Simulation summary

H-terminated 4H-SiC(0001) (one H per surface Si atom), reaction Si-H* + Ru(PhEt)(Et-chd) → Si-Ru(Et-chd)(PhEt·H)* (Ru(PhEt)(Et-chd) = (1-ethyl-1,4-cyclohexadiene)(ethylbenzene)ruthenium), 0.98 nm² surface unit cell by optB88-vdW//r2SCAN+rVV10 (remark: r2SCAN+rVV10 missed its lab check on barriers; a higher saddle may lie on the way; a lower path may exist; on the hexagonally stacked one of this polytype's two terraces) -> saddle-point energy relative to the isolated reactants 1.50 eV
amorphous HfO2 with 6.7 OH per nm², reaction O-[C3H9Si]* + InMe3 → O-InMe2* + [C3H9Si]Me (InMe3 = trimethylindium) at a full inhibitor layer of (dimethylamino)trimethylsilane (bound by SiMe3(NMe2) + H* → SiC3H9* + C2H7N; 2.5 per nm²), less one molecule per cell,, 1.19 nm² cell by HSE06-D3(BJ)//r2SCAN+rVV10 (remark: not checked against measurements; one patch of a glass that a learned potential made) -> saddle-point energy relative to the isolated reactants 1.19 eV, surface reaction barrier starting from the adsorbed state 2.55 eV, ΔE<sub>r</sub> for forming the adsorbed products from the non-interacting reactants -0.32 eV, ΔE, separated reactants → separated products 0.26 eV
clean Cu(111), reaction Ru(tmm)(CO)3 → Ru(tmm)(CO)2* + CO* (Ru(tmm)(CO)3 = tricarbonyl(trimethylenemethane)ruthenium) at a full inhibitor layer of octylphosphonic acid (bound by OctPO3H2 → PC8H18O3* + ½ H2; 5.4 per nm²), 1.48 nm² surface unit cell by r2SCAN+rVV10 (remark: not checked against measurements; a surface atom is drawn up, over an unknown barrier; from a constrained structure, not a true saddle; the inhibitors move aside, over an unknown barrier) -> saddle-point energy relative to the isolated reactants 6.24 eV, surface reaction barrier starting from the adsorbed state 6.57 eV, inhibitor-induced shift in transition-state energy (inhibited minus uninhibited surface, each at its best site) 6.86 eV
TiN(111), with a full layer of O in the places of the next N, and H on one O in three, carrying the product of O-H* + Ru(dmbd)(CO)3 → O-Ru(CO)3(dmbd·H)*, reaction Ru(CO)3(dmbd·H)* + H2 → RuH(CO)3* + dmbd·H2, 0.93 nm² surface unit cell by RPBE//r2SCAN+rVV10 (remark: not checked against measurements; a higher saddle may lie on the way; the reference surface relaxed to a lower form) -> saddle-point energy relative to the isolated reactants 1.23 eV